PBEsol on r2SCAN geometries run on MoP in P-6m2, manganese diffusion by exchange with a vacancy, substituting for Mo, as a complex with a vacant Mo site (remark: not checked against measurements) finished: vacancy–solute binding energy, positive for attraction = 0.01 eV
r2SCAN+rVV10 run on Si28B6P4O75 glass (a borophosphosilicate with Si, B and P in the atomic proportions 14:3:2), reaction P=O + HCl → P(Cl)-OH of one molecule with one P=O bond, at one representative 1.45 Å bond, attacked P with P–O bond lengths of 1.45, 1.57, 1.57 and 1.58 Å, double-bonded O bound to 1 P (remark: the glass is a bond-switching model) finished: zero-point energy correction to the pre-reaction complex energy (relative to the free gas and the empty glass) = 0.06 eV, zero-point energy (ZPE) contribution to the transition state energy, referenced to the isolated molecule and the empty glass = 0.14 eV, ZPVE contribution to the reaction energy ΔE_r (w.r.t. the gas-phase reactant and guest-free glass) = 0.16 eV
r2SCAN+rVV10 run on isolated Y adatom on fully H-terminated diamond(111), one H per top C atom finished: adatom–H bond length (shortest) at the lowest-barrier diffusion transition state = 3.00 Å, h_TS of the easiest hop (zero at the clean surface's outermost atom) = 2.74 Å, Bader partial charge at the lowest-barrier hop's transition state = 0.12 e, unsigned Hirshfeld spin moment of the adatom in the transition state for the easiest hop = 0.90 μ_B
LAK on r2SCAN geometries run on a-InZnO (In:Zn = 1:5), Zn atom (bonded to 4 O; 2.60 Å from the defect) at interstitial H (charge +1; as a hydroxyl; nearest metals Zn at 2.3 Å, Zn at 2.4 Å, Zn at 2.5 Å, Zn at 2.6 Å and Zn at 3.1 Å) (remark: such values missed their lab check; a learned potential made the glass; the sign means little, as η is near 1) finished: ⁶⁷Zn quadrupole coupling C_Q (eQV_zz/h) = 12.9 MHz
r2SCAN ΔSCF on r2SCAN+rVV10 geometries run on clean cubic TaN(100) in a distorted geometry, O atom (bonded to H and C, and to Ta of the surface) of intact adsorbed EtCOOH, adsorption density 0.65 nm⁻² (remark: its lab check passed, but had no case like this; the thin slab distorts; the surface is metastable, as it has a lower form; the slab is probably too thin, so it may be 0.4 eV off; at best metastable, as a reacted form is lower) finished: E_B(O 1s) (E_F = 0, calibrated to one experimental line) = 533.73 eV
DFT-r2SCAN run on Ge3N4 in P63/m, β-Si3N4 type, [10-10] tension, other stress components relaxed finished: energy relative to the unstrained structure at 1% tensile strain = 0.7 meV/atom, energy relative to the unstrained structure at 2.5% tensile strain = 5.2 meV/atom, energy relative to the unstrained structure at 5% tensile strain = 21.9 meV/atom, energy relative to the unstrained structure at 7.5% tensile strain = 49.5 meV/atom, energy relative to the unstrained structure at 10% tensile strain = 88.1 meV/atom, energy relative to the unstrained structure at 12.5% tensile strain = 136.7 meV/atom
r2SCAN+rVV10 run on monoclinic (P21/c) ZrO2 with Ba on 3.12% of the cation sites and Mo on 3.12% of the cation sites, stress-free, one quasi-random Zr30BaMoO64 cell finished: mean static relative permittivity at constant strain = 21.5, smallest principal value of ε_r^S (static) = 17.5, intermediate principal static κ at fixed strain = 22.7, highest principal static k value at fixed strain = 24.4
DD-PBE0 on HSE06 geometries run on wurtzite AlN in P63mc, S_N–Ti_Al center, charge state 0, S = 1, approximately C_3v symmetry finished: total spin population on the Al atoms = 0.23 electrons, total spin population on the N atoms = 0.22 electrons, total spin population on the S atoms = 0.07 electrons, total spin population on the Ti atoms = 1.48 electrons
DFT-PBEsol run on a-SiO2 with 4.1 surface OH sites per nm², band of the O-H stretch of hydrogen-bonded OH bonded to Si (one mode per cell) at the reacting site after the step O-H* + (O)2Hf(NEtMe)2* → (O)3Hf(NEtMe)* + HNEtMe (earlier: Hf(NEtMe)4 binds at O-H and loses NEtMe as HNEtMe, then the grafted group loses NEtMe as HNEtMe to another O-H), slab model with a cell area of 1.5 nm² (remark: such values missed their lab check in r2SCAN+rVV10; one small patch, and a learned potential made the glass; the product may have lower forms) finished: ω_harm = 3378 cm^-1
DFT-r2SCAN run on RhAl in Pm-3m, cobalt diffusion by exchange with a vacancy, substituting for Rh, as a complex with a vacant Rh site (remark: not checked against measurements; an upper bound; activation energies built on it missed their lab check) finished: 3D migration barrier = 3.60 eV, highest saddle-point energy for solute jumps, relative to the most stable solute–vacancy pair = 3.48 eV
HSE06 on r2SCAN geometries run on a-InZnO (In:Zn = 1:2), Zn atom (bonded to 4 O; 3.79 Å from the defect) at interstitial H (charge -1; as a hydroxyl; nearest metals In at 2.4 Å, Zn at 2.5 Å, Zn at 2.5 Å, In at 2.6 Å and Zn at 3.4 Å) (remark: such values missed their lab check; a learned potential made the glass; it may ionize in a larger cell; metals trap two of the electrons, and in HSE06 such forms are almost never as stable as charge +1) finished: ⁶⁷Zn quadrupole coupling C_Q (eQV_zz/h) = 18.6 MHz
HSE06 on r2SCAN geometries run on amorphous In-Zn oxide (In:Zn = 5:1), O atom (bonded to 3 In and 1 Zn; 3.31 Å from the defect) at interstitial H (charge -1; as a hydroxyl; nearest metals Zn at 2.4 Å, In at 2.6 Å, In at 2.6 Å, In at 2.7 Å and In at 2.9 Å) (remark: such values missed their lab check; a learned potential made the glass; metals trap two of the electrons, and in HSE06 such forms are almost never as stable as charge +1; includes a lasting rearrangement of the glass) finished: C_Q(¹⁷O) = 3.39 MHz
DD-RSH-CAM run on ordered AlSb0.75As0.25 in P-43m, O_As, ordered alloy (remark: a further charge may be stable; this method missed its lab check) finished: most positive thermodynamically stable charge state = 1 e, lowest stable charge state = -1 e
rev-vdW-DF2//r2SCAN+rVV10 run on ZnEt2 adsorbed on bare anatase TiO2(001), coverage 0.78 per nm², reacted: split into ZnC2H5 (on O and Ti) and C2H5 (on Ti), 1 Zn-C bond opened (remark: not checked against measurements; the real surface's reconstruction is left out; the surface is metastable, as it has a lower form; other products may be lower) finished: reactive adsorption energy relative to the gas-phase molecule (negative = exothermic) = -1.57 eV
HSE06 on r2SCAN geometries run on a-GaZnO (Ga:Zn = 5:1), O atom (bonded to 3 Ga and 1 Zn; to 3 Ga without the defect; 3.56 Å from the defect) at an O vacancy holding two H (charge +2; as one H on metal and a hydroxyl; the missing O was bonded to 3 Ga; nearest metals Ga at 1.8 Å, Ga at 1.8 Å, Ga at 2.5 Å, Ga at 3.3 Å and Ga at 3.4 Å) (remark: such values missed their lab check; a learned potential made the glass) finished: C_Q(¹⁷O) = 3.04 MHz
PBEsol on r2SCAN+rVV10 geometries run on rock-salt-structured MgO with 4 Ga-for-Mg substitutions and 2 Mg vacancies among 16 formula units, lowest-energy configuration found, zero stress, space group C2/m, pseudocubic axes with a ≤ b ≤ c (remark: not checked against measurements) finished: average oxygen Born charge along a = -1.98 e, average O Born charge Z* parallel to b = -1.98 e, average Born effective charge of O along the c axis = -2.06 e
DFT-HSE06 run on diamond-cubic Ge in Fd-3m, O_Ge, at the measured lattice, charge -1, C2v symmetry, local vibrational mode: the highest of 2, an asymmetric Ge-O-Ge stretch finished: vibrational wavenumber in the harmonic approximation using a cell with 64 sites and a single k point = 680 cm^-1
r2SCAN+rVV10 run on clean wurtzite ZnO(10-10), C atom (in CH3; bonded to 3 H, and to Zn of the surface) of the adsorbed product of the step GaMe3 → GaMe2* + Me*, adsorption density 0.75 nm⁻² (remark: the product may have lower forms) finished: minimum C–H bond length = 1.09 Å, length of the longest carbon–hydrogen bond = 1.10 Å, bond length between adsorbate C and surface Zn = 1.97 Å, z coordinate relative to the highest non-hydrogen atom of the slab without adsorbate = 2.0 Å
DFT-r2SCAN run on VSi2 in P6222, C40 structure, uniaxial tension along [0001], all other stress components relaxed (remark: run without spin, though a magnetic state lies lower at the highest stress) finished: true stress at 15% tensile strain = 36.0 GPa, true stress at 17.5% tensile strain = 37.5 GPa, true stress at 20% tensile strain = 37.8 GPa, true stress at 22.5% tensile strain = 37.4 GPa, true stress at 25% tensile strain = 36.3 GPa
DFT-HSE06 run on V_O–F pair near the SiO2/Al0.25Ga0.75N heterointerface on the polar faces, 1.0 Å on the a-SiO2 side of interface 1, Al0.25Ga0.75N(0001) metal face (remark: one site in one model; not checked against measurements) finished: fluorine binding energy relative to the interstitial 4.1 Å inside amorphous SiO2, with the Fermi level at the Al0.25Ga0.75N conduction band minimum (positive if bound) = 1.05 eV
rev-vdW-DF2 run on a bilayer of HfSSe (Se-Hf-S from the bottom) on HfS2 in AbC AbC stacking, sites lettered from the bottom, anions in capitals, strained to a common lattice (remark: not checked against measurements) finished: E_VBM − E_vac (top side) = -5.855 eV, E_CBM − E_vac (top side) = -5.330 eV
PBEsol on HSE06 geometries run on wurtzite GaN, B_Ga–Li_Ga center, charge -1, spin 1/2, about C1 symmetry, nucleus: Li with 3 N at 1.95 to 1.96 Å, part of the defect, 2.56 Å from the atom with the most spin finished: a_iso(⁷Li) = -2.85 MHz, anisotropic ⁷Li hyperfine constant b (A∥ = a + 2b) = 1.50 MHz, ⁷Li quadrupole coupling constant (QCC) = -0.36 MHz, N↑ − N↓ in the atom's Voronoi cell = 0.015 electrons
RPBE ΔSCF on r2SCAN+rVV10 geometries run on 0.25 ML O(fcc)/Ir(111)-(2×2), Cl atom (bonded to 3 Ir of the surface) of reacted SOCl2 (split into ClOS (on Ir and O) and Cl (on Ir)), adsorption density 0.98 nm⁻² (remark: other products may be lower) finished: E_B(Cl 2p3/2) (E_F = 0, calibrated to one experimental line) = 198.49 eV
PBEsol on HSE06 geometries run on diamond cubic Si in Fd-3m, Au_Si–Li_i center, charge +1, spin 3/2, about C3v symmetry, nucleus: Si with 3 Si at 2.34 Å and 1 Au at 2.42 Å, 2.42 Å from the atom with the most spin (remark: the ground state is unsure; the isotropic part lacks core polarization) finished: ²⁹Si Fermi contact term = -8.42 MHz, ²⁹Si anisotropic hyperfine parameter b (with A∥ = a + 2b) = -7.17 MHz
RPBE run on lone Zr adatom at a step of Ag(100) whose edge runs along a close-packed row (remark: the same calculation in r2SCAN+rVV10 missed its lab check on metal adatoms; the adatom is metastable, as it's lower once it enters or rearranges the surface; functionals disagree on its spin) finished: E_ads at the step foot (vs. free atom, negative = bound) = -3.355 eV
optB88-vdW//rev-vdW-DF2 run on RuAl(100) surface reaction RuCl2(CO)3* → RuCl(CO)3* + Cl* (Al-terminated slab, 14.9 at./nm² of preadsorbed Al), periodic surface cell of 1.07 square nanometres (remark: the same calculation in rev-vdW-DF2 missed its lab check on clean surfaces' barriers; the layer is metastable; a lower path, on which other bonds change too, may exist) finished: saddle-point energy with respect to the gaseous reactant = -3.92 eV
DFT (LDA) run on polar orthorhombic (Pca21) ZrO2 with Ge on 3.12% of the cation sites and Sn on 3.12% of the cation sites, stress-free, one quasi-random Zr30GeSnO64 cell (remark: not checked against measurements) finished: mean electronic dielectric constant = 5.46
DFT-r2SCAN run on Zr-doped rutile GeO2 (P42/mnm) with 4.17% of the Ge sites substituted (1.5×10²¹ cm⁻³), regularly spaced neutral dopants, constrained to the pristine r2SCAN cell, no SO coupling (remark: the same calculation in HSE06 missed its lab check) finished: calculated shift in bandgap energy from the undoped to the doped crystal (host-like band edges) = 0.239 eV
DFT-HSE06 run on interstitial hydrogen near the interfaces of Si3N4 with the two polar faces of GaN, defect bound to 1 N at q = +1 and to 1 Si at q = -1, located in amorphous Si3N4 4.7 Å from interface 2 with N-polar (000-1) GaN (remark: one site in one model) finished: net spin magnetic moment in charge state -1 = 0.00 μ_B, nearest-neighbor distance of the H atom, to Si, charge state -1 = 1.437 Å, IAO partial charge on H (charge state -1) = -0.17 e
DFT-PBEsol run on Be and Hf co-doped wurtzite GaN (4.17% and 4.17% of cation sites, respectively), zero stress, single Ga44Be2Hf2N48 SQS, monodomain state (remark: the same calculation in r2SCAN+rVV10 missed its lab check) finished: 33 component of the piezoelectric strain tensor d = 3.1 pm/V, 31 component of the piezoelectric strain tensor d = -1.6 pm/V, 15 component of the piezoelectric strain tensor d = -3.1 pm/V, thin-film piezoelectric coefficient d33,f along c, substrate-clamped = 2.23 pm/V
r2SCAN with semicore states run on amorphous 5:1:3 indium-gallium-zinc oxide, O atom (bonded to 2 In and 2 Zn at 1.92 to 2.18 Å), quenched sample no. 5, free of defects (remark: such values missed their lab check; a learned potential made the glass) finished: C_Q(¹⁷O) = -1.05 MHz
rev-vdW-DF2 run on C2 adsorbed on Al/Co-terminated CoAl(110) precovered with 6.6 AlCl per nm², 0.91 nm² cell (remark: this method missed its lab check on clean surfaces) finished: formation energy relative to CH4(g) and H2(g) = 3.62 eV